Simulation summary

When Mg$_{4}$HgS$_{5}$ (magnesium mercury sulfide) (R3m) is calculated with DFT (PBEsol), the calculated band gap is 1.27 eV.